Calculations on hexagonal Ti₂InP (P6₃/mmc, #194) with DFT-HSE06 (remark: without LO-TO splitting) yield a top optical phonon of 442 cm-1.